Simulation summary

DFT-r2SCAN run on rock salt CTh [Fm-3m, cubic] finished: room-temperature resistivity = 54.0 μΩ·cm; vs lab value: resistivity = 25 μΩ cm (rock salt)